{"formula": "cubic As1 Ga1", "sg": "F-43m", "case": "perfect dislocation of pure screw character, Burgers vector 1/2⟨110⟩, line along ⟨110⟩, core structure: glide set, reconstructed with a double period, dipole array with cores 20 Å apart", "xc": "HSE06 on r2SCAN geometries", "remark": "the same calculation in r2SCAN missed its lab check; the lowest core is split in two, so its energy depends on the cell", "core energy relative to the lowest-energy core structure in r2SCAN [eV/Å]": 0.043}